DFT results

| formula | case | method | remark | stable charge q for E$_F$ at the VBM of orthorhombic Hf$_{0.5}$Zr$_{0.5}$O$_2$ [e] | most stable charge state for E$_F$ at the conduction band minimum of orthorhombic Hf$_{0.5}$Zr$_{0.5}$O$_2$ [e] |
|---|---|---|---|---|---|
| interface-adjacent O vacancy for o-Hf$_{0.5}$Zr$_{0.5}$O$_2$(100) on a-SiO$_2$ | d = 4.5 Å from interface 1 into the orthorhombic Hf$_{0.5}$Zr$_{0.5}$O$_2$ layer, nearest neighbours 2 Hf, 1 Zr | TASK | one site in one model; shallow levels aren't counted | 2 | 0.00 |